First-principles data

Calculations on the reaction Ru(Me-amd)(CO)* → Ru(CO)* + Me-amd* on Ru(10-11) (Me-amd: N,N'-dimethylacetamidinate) with optB88-vdW//rev-vdW-DF2 (remark: this method puts whole depositions too far uphill; close to its periodic image, so may depend on the cell's size) yield an energy of reaction with all species adsorbed separately of -0.24 eV.

With RPBE//rev-vdW-DF2, we obtain for the reaction CoO(Cp)* → Co(Cp)* + O* on Co(0001) (remark: this method puts whole depositions too far uphill) an energy of reaction with all species adsorbed separately of -0.02 eV.

Calculations on Rh(C₂H₄)F₅* → RhF₅* + C₂H₄* on Rh(111) with r2SCAN+rVV10//rev-vdW-DF2 (remark: this method puts whole depositions too far uphill; the slab's lower magnetic state isn't used) yield an energy of reaction with all species adsorbed separately of -0.69 eV.

Calculations on the reaction Si2H6* → SiH3SiH2* + H* on Si-terminated C54-TiSi2(111) precovered with 3.7 N(CH3)2 per nm² (1.36 nm² cell) with optB88-vdW//rev-vdW-DF2 (remark: not checked against measurements; an adsorbed state may be short-lived; it may split as it lands) yield an energy of reaction with all species adsorbed separately of -0.23 eV.

Calculations on the reaction O-H* + HfCp2Cl2 → O-Hf(C5H5)Cl2* + CpH (HfCp2Cl2 = dichlorobis(cyclopentadienyl)hafnium) at a full inhibitor layer of acetylacetone (enol) (bound by Hacac + OH* → C5H7O2* + H2O; 3.3 per nm²), less one molecule per cell, on amorphous HfO2 with 6.7 OH per nm² (1.19 nm² cell) with r2SCAN+rVV10 (remark: not checked against measurements; one patch of a glass that a learned potential made) yield a ΔE_rxn (separated reactants → adsorbed products) of 0.70 eV and a ΔE_r for non-interacting reactants going to non-interacting products of 0.43 eV.

With rev-vdW-DF2//r2SCAN+rVV10, we obtain for the reaction O-H* + O-BCl2* → (O)2BCl* + HCl (later ligand exchange; following O-H* + BCl3 → O-BCl2* + HCl; the grafted B is bonded to one O and one OH of the surface) on amorphous SiO2 with 4.1 OH per nm² (1.45 nm² cell) (remark: not checked against measurements; one patch of a glass that a learned potential made) a ΔE_rxn (separated products) of -0.12 eV, an E_rxn, adsorbed final state, no desorption of -0.35 eV and an E_des of the gaseous product of 0.24 eV.

With rev-vdW-DF2, we obtain for the reaction Sc(C2H4)Cl2* → ScCl2* + C2H4* on Al/Sc-terminated Al3Sc(111) (remark: this method puts whole depositions too far uphill) an energy of reaction with all species adsorbed separately of -0.10 eV.

With r2SCAN+rVV10, we obtain for the reaction [C2H3O2]* + MoCl5 → Cl* + [C2H3O2]MoCl4* at a full inhibitor layer of acetic acid (bound by AcOH → C2H3O2* + ½ H2; 5.6 per nm²) on bare TiN(100) (1.78 nm² cell) (remark: not checked against measurements; its electronic state is in doubt) a ΔE_rxn (separated reactants → adsorbed products) of -1.61 eV.

With rev-vdW-DF2//r2SCAN+rVV10, we obtain for the etch step H(g) → H (on the site's own Si), with the surface's Ge-Si parted (the first reaction of H• near the Si-Si dimer bond of (*Ge)(*Si)(*SiH)SiH; Ge in place of one of the site's Si neighbours) on silicon (100)-(2×1) with a single hydrogen on each dimer atom (1.18 nm² slab cell) (remark: not checked against measurements) a reaction energy relative to the separated reactants of -1.24 eV.

Calculations on the reaction Mo(HI)(NH)* → Mo(NH)* + HI* on Mo/N-terminated β-Mo2N(001) with rev-vdW-DF2 (remark: this method puts whole depositions too far uphill; the program warned about an electronic state) yield an energy of reaction with all species adsorbed separately of 0.16 eV.

With r2SCAN+rVV10//rev-vdW-DF2, we obtain for the decomposition of surface-bound SiF₂CH₃ to surface-bound CH₃ and SiF₂ on silicon-terminated NbSi₂(101̄2) (remark: not checked against measurements) an energy of reaction with all species adsorbed separately of 0.01 eV.

With r2SCAN+rVV10//rev-vdW-DF2, we obtain for *SiCl₂CH₃ → *SiClCH₃ + *Cl on Mo₃Si(110) (Si-terminated) (remark: not checked against measurements) an energy of reaction with all species adsorbed separately of 0.00 eV.

Calculations on dissociation of adsorbed SiF₂CH₃ into adsorbed SiFCH₃ and an adsorbed F atom on Si-terminated IrSi(011) (axes b < a < c) with r2SCAN+rVV10//rev-vdW-DF2 (remark: not checked against measurements) yield an energy of reaction with all species adsorbed separately of -0.61 eV.

Calculations on *SiFI → *SiF + *I on NiSi₂(111) (Si-terminated) with RPBE//rev-vdW-DF2 (remark: not checked against measurements) yield an energy of reaction with all species adsorbed separately of -0.10 eV.

With optB88-vdW//rev-vdW-DF2, we obtain for the reaction Cu(CH3C(O)CHC(CH2)O)(acac)* → Cu(acac)* + CH3C(O)CHC(CH2)O* on Al-terminated θ-CuAl2(001) (acac: acetylacetonate) (remark: this method puts whole depositions too far uphill; the surface itself rearranges; a bond is so stretched that an adsorbate may be little more than its pieces) an energy of reaction with all species adsorbed separately of -1.05 eV.

Calculations on the reaction RuCp2 → Ru(C5H5)* + C5H5* (RuCp2 = bis(cyclopentadienyl)ruthenium) on bare Mo(110) (1.12 nm² cell) with optB88-vdW//r2SCAN+rVV10 (remark: not checked against measurements) yield a ΔE_rxn (separated reactants → adsorbed products) of -4.07 eV.